## H2O adsorbed on bare monoclinic HfO2(001), coverage 0.95 per nm², intact
RPBE-D3//r2SCAN+rVV10 results
remark: the surface is metastable, as it has a lower form; at best metastable, as a reacted form is lower in r2SCAN+rVV10
adsorption energy (negative if bound): -1.13 eV

## RuO2 adsorbed on O-precovered (20.5 nm⁻²) Al-terminated RuAl(100), 1.07 nm² of surface per periodic cell
optB88-vdW//rev-vdW-DF2 results
remark: the same calculation in rev-vdW-DF2 missed its lab check on clean surfaces; the surface itself rearranges; the layer rearranges into a higher form than its reference, and a lower one may exist; an adsorbed state may be short-lived; the layer has a lower arrangement that the search missed; may include a further rebuilding of the surface
adsorption energy (negative if bound): -1.98 eV
change in adsorption energy from the clean surface (positive if weaker): 4.45 eV

## Si-terminated C49-TiSi2(021) slab (cell edges a < c < b) with adsorbed NO
optB88-vdW//rev-vdW-DF2 results
remark: the same calculation in rev-vdW-DF2 missed its lab check; the surface itself rearranges
adsorption energy (negative if bound): -2.81 eV
formation energy (against NH3(g), H2O(g) and H2(g)): 1.29 eV

## PH3 on fluorinated α-Al2O3(0001), bridging F density 15.3 × 10¹⁴ cm⁻², not dissociated, surface concentration 0.73E14 cm-2
RPBE-D3//r2SCAN+rVV10 results
remark: not checked against measurements
adsorption energy (negative if bound): -0.16 eV

## atomic N adsorbed on bare Rh(111), coverage 1.01 per nm²
r2SCAN+rVV10 results
remark: this method missed its lab check
adsorption energy (negative if bound): -5.35 eV
adsorption energy (against half a free N2 molecule): -0.55 eV

## AlMe2Cl adsorbed on bare monoclinic ZrO2(-111), not dissociated, surface concentration 0.75E14 cm-2
rev-vdW-DF2//r2SCAN+rVV10 results
remark: not checked against measurements; counts from the monomer, though the vapour can be largely dimers
adsorption energy (negative if bound): -2.45 eV

## H2O on the P-dimer-terminated InP(100)-(2×2) surface with one H on each dimer, not dissociated, surface concentration 0.72E14 cm-2
ωB97M-V//r2SCAN+rVV10 results
remark: not checked against measurements
adsorption energy (negative if bound): -0.43 eV

## (CH3)3CNH2 adsorbed on the Mo (110) facet
rev-vdW-DF2 results
remark: this method missed its lab check
adsorption energy (negative if bound): -1.34 eV
formation energy (against CH4(g), NH3(g) and H2(g)): 1.26 eV

## MeSO3H adsorbed on α-cristobalite SiO2(101) with 4.9 single silanols per nm², not dissociated, surface concentration 0.61E14 cm-2
HSE06-D3//r2SCAN+rVV10 results
remark: the same calculation in r2SCAN+rVV10 missed its lab check
adsorption energy (negative if bound): -1.06 eV

## HCOOH on H-covered Ru(0001) (θ_H = 1 ML, fcc hollows), not dissociated, surface concentration 0.99E14 cm-2
r2SCAN+rVV10 results
remark: not checked against measurements
adsorption energy (negative if bound): -0.30 eV

## SiMe3Cl adsorbed on Ge(100)-(2×1), with one Cl on each dimer atom, coverage 0.78 per nm², intact
rev-vdW-DF2//r2SCAN+rVV10 results
remark: not checked against measurements
adsorption energy (negative if bound): -0.27 eV

## SiH(NMe2)3 adsorbed on Si(111), with one H on each top Si atom, coverage 0.87 per nm², intact
ωB97M-V//r2SCAN+rVV10 results
remark: not checked against measurements
adsorption energy (negative if bound): -0.65 eV

## SiF3I adsorbed on Ni/Si-terminated NiSi(111)
r2SCAN+rVV10//rev-vdW-DF2 results
remark: the same calculation in rev-vdW-DF2 missed its lab check
adsorption energy (negative if bound): -0.44 eV
formation energy (against HF(g), SiH4(g), HI(g) and H2(g)): -5.17 eV

## C2H2 adsorbed on Ir(111)-(2×2)-O with 0.25 ML O in fcc hollows, not dissociated, surface concentration 0.98E14 cm-2
rev-vdW-DF2 results
remark: not checked against measurements; a bond of the surface opens
adsorption energy (negative if bound): -2.92 eV

## trisilylamine adsorbed on a free monolayer of h-BN, not dissociated, surface concentration 0.74E14 cm-2
RPBE-D3//r2SCAN+rVV10 results
remark: not checked against measurements
adsorption energy (negative if bound): -0.47 eV

## AsH3(ads) on Si0.5Ge0.5(100)-(2×1)-Cl, with two Cl per dimer, one on each atom, not dissociated, surface concentration 0.82E14 cm-2
HSE06-D3//r2SCAN+rVV10 results
remark: not checked against measurements; one random arrangement of the alloy
adsorption energy (negative if bound): -0.20 eV

## EtSH adsorbed on bare Al(111), coverage 0.91 per nm², intact
r2SCAN+rVV10 results
remark: this method missed its lab check
adsorption energy (negative if bound): -0.56 eV

## Zr(NEtMe)4 adsorbed on bare TiN(100), not dissociated, surface concentration 0.56E14 cm-2
r2SCAN+rVV10 results
remark: this method missed its lab check
adsorption energy (negative if bound): -2.98 eV

## MoH2Cp2 adsorbed on Si-terminated tetragonal MoSi2(112) precovered with 15.7 Si per nm², 1.65 nm² of surface per periodic cell
optB88-vdW//rev-vdW-DF2 results
remark: the same calculation in rev-vdW-DF2 missed its lab check on clean surfaces; the surface itself rearranges; the layer rearranges into a lower form than its reference; an adsorbed state may be short-lived; the search may have missed a lower arrangement of the layer; the layer is metastable
adsorption energy (negative if bound): -2.41 eV

## HfCl4 adsorbed on Pt(111)-(2×2)-O with 0.25 ML O in fcc hollows, not dissociated, surface concentration 0.94E14 cm-2
vdW-DF2 results
remark: not checked against measurements; a bond of the surface opens
adsorption energy (negative if bound): -1.01 eV

## SiH3(NMe2) adsorbed on bare AlN(10-10), not dissociated, surface concentration 1.08E14 cm-2
ωB97M-V//r2SCAN+rVV10 results
remark: not checked against measurements; at best metastable, as a reacted form is lower in r2SCAN+rVV10
adsorption energy (negative if bound): -2.18 eV

## SiH2(NHtBu)2 adsorbed on β-Si3N4(0001) with 6.0 NH2 and 6.0 NH per nm², not dissociated, surface concentration 0.67E14 cm-2
r2SCAN+rVV10 results
remark: not checked against measurements
adsorption energy (negative if bound): -0.72 eV

## Al(CH3CH(CH2)CH3)2Cl on Al-terminated γ-TiAl(110)
rev-vdW-DF2 results
remark: this method missed its lab check; some starts fell apart, so it may be short-lived
adsorption energy (negative if bound): -1.53 eV
formation energy (against Al(s), CH4(g), HCl(g) and H2(g)): 2.48 eV

## O* on clean ZrN(100), adsorbate density 0.73 nm^-2
vdW-DF2 results
remark: the same calculation in r2SCAN+rVV10 missed its lab check; a bond of the surface opens
adsorption energy (negative if bound): -6.74 eV
adsorption energy (against half a free O2 molecule): -4.04 eV

## adsorbed SiI2 on CoSi(100) (mixed Co/Si termination, O precoverage 7.7 nm⁻²), 1.17 nm² of surface per periodic cell
rev-vdW-DF2 results
remark: this method missed its lab check on clean surfaces; the surface itself rearranges; the layer rearranges into a higher form than its reference, and a lower one may exist; the layer has a lower arrangement that the search missed
adsorption energy (negative if bound): -3.09 eV

## octafluorocyclobutane adsorbed on bare Cu2O(111), not dissociated, surface concentration 0.81E14 cm-2
HSE06-D3//r2SCAN+rVV10 results
remark: not checked against measurements; the surface is metastable, as it has a lower form
adsorption energy (negative if bound): -0.38 eV

## SiH3Cl on freestanding 1L-MoS2, not dissociated, surface concentration 0.72E14 cm-2
ωB97M-V//r2SCAN+rVV10 results
remark: not checked against measurements
adsorption energy (negative if bound): -0.33 eV

## CH3 adsorbed on the Si-terminated NbSi2(10-12) surface
r2SCAN+rVV10//rev-vdW-DF2 results
remark: the same calculation in rev-vdW-DF2 missed its lab check
adsorption energy (negative if bound): -2.52 eV
formation energy (against CH4(g) and H2(g)): -0.17 eV

## SiHF3 adsorbed on Si-terminated TaSi2(10-12)
RPBE//rev-vdW-DF2 results
remark: the same calculation in rev-vdW-DF2 missed its lab check; some starts fell apart, so it may be short-lived
adsorption energy (negative if bound): 0.07 eV
formation energy (against HF(g), SiH4(g) and H2(g)): -3.45 eV

## (3-aminopropyl)triethoxysilane adsorbed on bare α-MoO3(010), not dissociated, surface concentration 0.77E14 cm-2
HSE06-D3//r2SCAN+rVV10 results
remark: not checked against measurements
adsorption energy (negative if bound): -0.78 eV

## Al(C2H5)2(CH3O) adsorbed on the Al-terminated Al3Ta(110) surface
rev-vdW-DF2 results
remark: this method missed its lab check; some starts fell apart, so it may be short-lived
adsorption energy (negative if bound): -2.15 eV
formation energy (against Al(s), CH4(g), H2O(g) and H2(g)): 1.11 eV

## CO adsorbed on Al/Ni-terminated NiAl(110) precovered with 4.3 CO per nm², 0.94 nm² of surface per periodic cell
optB88-vdW//rev-vdW-DF2 results
remark: the same calculation in rev-vdW-DF2 missed its lab check on clean surfaces
adsorption energy (negative if bound): -1.20 eV
change in adsorption energy from the clean surface (positive if weaker): 0.03 eV